formula & symmetry & system & theory & result \\
\hline
tetragonal beryllium diphosphide (BeP2) & P41212, tetragonal & electron transport & HSE06+SOC & thermopower at 600 K for a doping level of 1e+18 cm⁻³ -618 μV/K; thermopower at 600 K for a doping level of 1e+19 cm⁻³ -420 μV/K; thermopower at 600 K for a doping level of 1e+20 cm⁻³ -224 μV/K; thermopower at 600 K for a doping level of 1e+21 cm⁻³ -70 μV/K \\
cubic ordered ZnSe0.25S0.75 & P-43m, cubic & holes & PBEsol on HSE06 bands+SOC & 300 K drift mobility 54 cm²/Vs; 300 K thermoelectric weighted mobility (μW) 74 cm²/Vs; diffusion constant at 300 K 1.4 cm²/s; momentum scattering time (300 K) 25 fs; relative contribution of the acoustic branches to electrical resistivity (nearest 5%) 10; conductivity mass (300 K) 0.82 m₀ \\
monoclinic CuCdAlS3 & Cm, monoclinic & - & DFT-r2SCAN & constant-volume specific heat (Cv, 298 K) 0.444 J/g·K \\
Ag2MgGeS4 & I-4 & - & DFT-r2SCAN & rms vibrational amplitude of silver along a single axis at T = 298 K 0.180 angstrom; rms vibrational amplitude of magnesium along a single axis at T = 298 K 0.127 angstrom; rms vibrational amplitude of germanium along a single axis at T = 298 K 0.103 angstrom; rms vibrational amplitude of sulfur along a single axis at T = 298 K 0.124 angstrom \\
hexagonal Ca3C3Se & P-6m2, hexagonal & holes & HSE06+SOC & peak relaxation-time-normalized power factor at 300 K 5.9 ×10¹⁰ W/(m K² s); peak relaxation-time-normalized power factor at 600 K 16 ×10¹⁰ W/(m K² s); peak relaxation-time-normalized power factor at 900 K 24 ×10¹⁰ W/(m K² s) \\
monoclinic CoSF & P2/m, monoclinic & at 300 K & DFT-r2SCAN & size of cubic forces relative to harmonic forces in per cent for classical thermal motion 18; percentage of the inverse lifetime of heat-carrying phonons due to four-phonon collisions 7; percentage of lattice thermal conductivity from wave-like tunnelling 2 \\
rhombohedral Ga2AlCrO6 & R3, rhombohedral & - & r2SCAN+U & constant-volume specific heat (Cv, 298 K) 0.558 J/g·K \\
triclinic In4Sn3O12 & P1, triclinic & electron transport & HSE06+SOC & thermopower at 900 K for a doping level of 1e+18 cm⁻³ -439 μV/K; thermopower at 900 K for a doping level of 1e+19 cm⁻³ -246 μV/K; thermopower at 900 K for a doping level of 1e+20 cm⁻³ -90 μV/K \\
tetragonal La2Cu2O2TeSe & P4mm, tetragonal & electron transport & r2SCAN+SOC & peak relaxation-time-normalized power factor at 300 K 6.0 ×10¹⁰ W/(m K² s); peak relaxation-time-normalized power factor at 600 K 22 ×10¹⁰ W/(m K² s); peak relaxation-time-normalized power factor at 900 K 39 ×10¹⁰ W/(m K² s) \\
monoclinic TiRhSn & Cm, monoclinic & - & DFT-r2SCAN & frequency of the strongest Raman-active phonon 94 cm^-1; Raman peak area percent (strongest line) 29; differential Raman cross section per unit volume of the strongest line 14000 ×10⁻⁹ per cm per sr; total Raman scattering efficiency 49000 ×10⁻⁹ per cm per sr; Tr(ε∞)/3 25.06 \\
orthorhombic Cr2ZrO8 & Pmn21, orthorhombic & - & DFT-r2SCAN & F_vib including zero-point energy at 50 K 75 meV per atom; F_vib including zero-point energy at 100 K 73 meV per atom; F_vib including zero-point energy at 200 K 60 meV per atom; F_vib including zero-point energy at 298 K 41 meV per atom; F_vib including zero-point energy at 600 K -52 meV per atom; F_vib including zero-point energy at 1000 K -230 meV per atom \\
BaAg2SiTe2Se2 & C2 & - & r2SCAN+rVV10 & formation energy -0.75 eV/atom \\